Simulation summary

According to r²SCAN, the polar Pca2₁ phase of Hf0.5Zr0.5O2 with 6.25 cat.% Gd and compensating vacancies on 1.56% of O sites (film orientation (111), biaxial strain +3%, alloy model: one Hf15Zr15Gd2O63 SQS, domain state: single, tensor axes: 1 = long axis, 3 = P direction from the fluorite reference) (remark: not checked against measurements; the polar phase is strongly distorted) has a piezoelectric constant e33 of -2.60 C/m², a piezoelectric constant e31 of -4.73 C/m², a piezoelectric constant e32 of -3.47 C/m², a piezoelectric constant e15 of -0.58 C/m² and a piezoelectric constant e24 of 0.75 C/m². At the PBEsol level, orthorhombic HfO2 (Pca21, No. 29) with 6.25% of its cations replaced by Y, one (001) cation plane being filled before the adjacent one is started, and 1.56% of its O sites left vacant to balance the charge (σ = 0, Hf30Y2O63 simulation cell, monodomain, direction 1 = longest axis, direction 3 = +P defined from the fluorite structure) (remark: not checked against measurements) shows a piezoelectric constant e33 of -1.29 C/m², a piezoelectric constant e31 of -1.33 C/m², a piezoelectric constant e32 of -1.41 C/m², a piezoelectric constant e15 of -0.17 C/m² and a piezoelectric constant e24 of 0.66 C/m². According to PBEsol, wurtzite-structure GaN containing 25 at.% calcium and 25 at.% zirconium relative to total cations (zero external stress, random alloy modelled by one Ga24Ca12Zr12N48 SQS, no domain walls) (remark: not checked against measurements) has a piezoelectric constant e33 of 2.19 C/m², a piezoelectric constant e31 of -0.52 C/m², a piezoelectric constant e15 of -0.26 C/m² and a piezoelectric constant e31,f of a clamped film of -2.18 C/m². According to LDA, ZrO2:Ti (Pca2₁, Ti on 12.5% of cation sites) (film orientation (001), biaxial strain -2%, alloy model: one Zr28Ti4O64 SQS, domain state: single, tensor axes: 1 = long axis, 3 = P direction from the fluorite reference) (remark: not checked against measurements) has a piezoelectric constant e33 of -1.15 C/m², a piezoelectric constant e31 of -0.88 C/m², a piezoelectric constant e32 of -2.06 C/m², a piezoelectric constant e15 of -0.09 C/m² and a piezoelectric constant e24 of 1.04 C/m². At the HSE06 level, La,Nb-codoped polar orthorhombic ZrO2 (Pca2₁) with 3.12% La and 3.12% Nb on the cation sites (cell and ions relaxed to zero stress, single Zr30LaNbO64 SQS cell, single-domain state, 1 along the long axis, 3 along P measured from the fluorite phase) (remark: not checked against measurements) shows a piezoelectric constant e33 of -1.56 C/m², a piezoelectric constant e31 of -2.45 C/m², a piezoelectric constant e32 of -1.86 C/m², a piezoelectric constant e15 of -0.37 C/m² and a piezoelectric constant e24 of 0.69 C/m². At the PBEsol level, wurtzite-structure ZnO containing 16.7 at.% sodium and 16.7 at.% aluminum relative to total cations (zero external stress, random alloy modelled by one Zn32Na8Al8O48 SQS, no domain walls) (remark: not checked against measurements; the gap is narrow, which makes responses unsure) shows a piezoelectric constant e33 of 1.09 C/m², a piezoelectric constant e31 of -0.51 C/m², a piezoelectric constant e15 of -0.42 C/m² and a piezoelectric constant e31,f of a clamped film of -1.09 C/m². According to PBEsol, Ge,Ti-codoped polar orthorhombic Hf0.5Zr0.5O2 (Pca2₁) with 3.12% Ge and 3.12% Ti on the cation sites (cell and ions relaxed to zero stress, single Hf15Zr15GeTiO64 SQS cell, single-domain state, 1 along the long axis, 3 along P measured from the fluorite phase) (remark: not checked against measurements) has a piezoelectric constant e33 of -1.74 C/m², a piezoelectric constant e31 of -2.43 C/m², a piezoelectric constant e32 of -1.93 C/m², a piezoelectric constant e15 of -0.45 C/m² and a piezoelectric constant e24 of 0.83 C/m². At the PBEsol level, polar orthorhombic ZrO2 containing Ce on 6.25% of the cation sites in a planar arrangement, adjacent cation planes normal to the b axis being filled in turn (σ = 0, Zr30Ce2O64 simulation cell, monodomain, direction 1 = longest axis, direction 3 = +P defined from the fluorite structure) (remark: not checked against measurements) shows a piezoelectric constant e33 of -1.76 C/m², a piezoelectric constant e31 of -1.52 C/m², a piezoelectric constant e32 of -1.82 C/m², a piezoelectric constant e15 of -0.22 C/m² and a piezoelectric constant e24 of 0.77 C/m². According to r²SCAN, Ga-substituted wurtzite AlN (50% cation-site substitution) (zero external stress, random alloy modelled by one Al24Ga24N48 SQS, no domain walls) (remark: not checked against measurements) has a piezoelectric constant e33 of 1.03 C/m², a piezoelectric constant e31 of -0.48 C/m², a piezoelectric constant e15 of -0.31 C/m² and a piezoelectric constant e31,f of a clamped film of -0.74 C/m². According to PBEsol, Ga-substituted wurtzite Al0.75Sc0.25N (8.33% cation-site substitution) (film orientation (0001), +1% biaxial strain, single quasi-random Al32Sc12Ga4N48 supercell, mono-domain) (remark: not checked against measurements) has a piezoelectric constant e33 of 2.55 C/m², a piezoelectric constant e31 of -0.69 C/m², a piezoelectric constant e15 of -0.22 C/m² and a piezoelectric constant e31,f of a clamped film of -2.22 C/m². At the PBEsol level, wurtzite-structure AlN with an overall cation-site Sc fraction of 25% and the dopants placed only in every other basal plane (unstrained single-domain Al36Sc12N48 supercell) shows a piezoelectric constant e33 of 1.98 C/m², a piezoelectric constant e31 of -0.65 C/m², a piezoelectric constant e15 of -0.32 C/m² and a piezoelectric constant e31,f of a clamped film of -1.66 C/m². According to r²SCAN, wurtzite-structure GaN containing 25 at.% magnesium and 8.33 at.% tungsten relative to total cations (zero external stress, random alloy modelled by one Ga32Mg12W4N48 SQS, no domain walls) (remark: not checked against measurements) has a piezoelectric constant e33 of 0.93 C/m², a piezoelectric constant e31 of -0.33 C/m², a piezoelectric constant e15 of -0.23 C/m² and a piezoelectric constant e31,f of a clamped film of -0.63 C/m².